## NiAs-type RhTe
DFT-PBEsol results
DOS within ~0.4 eV of EF: 0.635 states/eV per atom

## MoS2Se2Ti in P3m1, #156, As-for-S substitution (AsS) (next to 3 Mo), with 12.5% arsenic
rev-vdW-DF2 results
DOS within ~0.4 eV of EF: 0.430 states/eV per atom

## ScNb2VB4 in Amm2, Mn substituting for V, 1 in 4
DFT-PBE results
DOS within ~0.4 eV of EF: 0.466 states/eV per atom
spin polarisation in the vicinity of the Fermi level: 2.60 %
cell spin magnetic moment: 0.722 μB
largest local spin magnetic moment μ_spin: 1.228 μB

## Al2C2Hf3W in P3m1, #156
revPBE results
DOS within ~0.4 eV of EF: 0.352 states/eV per atom

## 4Hb-TaSe2 in P63/mmc, neutral Ta vacancy (site 2 of 2), 36-atom cell
PBE+D3(BJ) results
DOS within ~0.4 eV of EF: 0.529 states/eV per atom

## CHf2N2Zr in I4mm, #107
DFT (LDA) results
DOS within ~0.4 eV of EF: 0.250 states/eV per atom

## HfNi2Si2 in I4/mmm, #139
DFT (LDA) results
DOS within ~0.4 eV of EF: 0.525 states/eV per atom

## AgInTe2 in R-3m, #166
optB88-vdW results
DOS within ~0.4 eV of EF: 0.477 states/eV per atom

## Zr6AlSn in Pm-3
TPSS results
DOS within ~0.4 eV of EF: 1.223 states/eV per atom

## HfTiN2 in P4/mmm
DFT-r2SCAN results
DOS within ~0.4 eV of EF: 0.406 states/eV per atom

## IrPtSi2 in Pmn21, (100) surface, 3.5 Å film
DFT-PBEsol results
DOS within ~0.4 eV of EF: 0.612 states/eV per atom

## NbSe2, 2D sheet
LDA (VWN) results
remark: doubtful
DOS within ~0.4 eV of EF: 0.717 states/eV per atom

## Fe2OSe in Cmmm, #65, Cl-for-O substitution (ClO), 1/8 substitution
DFT-PBEsol results
DOS within ~0.4 eV of EF: 0.962 states/eV per atom
spin polarisation in the vicinity of the Fermi level: 0.98 %
cell spin magnetic moment: 1.591 μB
largest local spin magnetic moment μ_spin: 2.737 μB

## Mn3Ga in P-6m2
DFT (LDA) results
DOS within ~0.4 eV of EF: 1.147 states/eV per atom
spin polarisation in the vicinity of the Fermi level: -7.69 %
largest local spin magnetic moment μ_spin: 0.550 μB
measured: Mn3Ga (D0_22, I4/mmm): ordered moment = 3.29 μB (for Mn, 2b site, total magnitude, tilted 21 deg from c-axis, neutron diffraction)

## Al3NiPd2Y3 in P-6, #174
DFT-PBE results
DOS within ~0.4 eV of EF: 0.685 states/eV per atom
YPdAl–YNiAl mixing energy (P-62m endmembers as reference): 12.06 meV/atom

## HfNbSe4, Br substituting for Se (next to 1 Hf and 2 Nb) in a sheet, 12.5% Br
DFT-r2SCAN results
remark: doubtful: the cells may differ in a second way, such as a distortion that only some of them made, so their differences needn't come from the stated change
DOS within ~0.4 eV of EF: 0.316 states/eV per atom

## Ca3Sr in Pm-3m, #221
DFT-PBE results
DOS within ~0.4 eV of EF: 1.229 states/eV per atom
mixing energy relative to Sr and Ca in the Fm-3m structure: 12.85 meV/atom

## Ti2CN in R-3m, O substituting for N, 1 in 7
DFT-PBEsol results
DOS within ~0.4 eV of EF: 0.322 states/eV per atom

## NbMoAs4 in P1
DFT-PBE results
DOS within ~0.4 eV of EF: 0.425 states/eV per atom

## C3Ge2Pb in P3m1, #156
vdW-DF-cx results
DOS within ~0.4 eV of EF: 0.175 states/eV per atom

## MoAlB MAB phase in Cmcm, N substituting for B, 1 in 10
DFT-PBEsol results
DOS within ~0.4 eV of EF: 0.261 states/eV per atom

## Ta2VB6 in R-3m
DFT-r2SCAN results
DOS within ~0.4 eV of EF: 0.382 states/eV per atom

## N6NbTa5 in Cm, #8
DFT-PBE results
remark: doubtful
DOS within ~0.4 eV of EF: 0.118 states/eV per atom

## C5GeSn6 in P3m1, #156, N-for-C substitution (NC) (site 5 of 5), 1/15 substitution
DFT-r2SCAN results
DOS within ~0.4 eV of EF: 0.213 states/eV per atom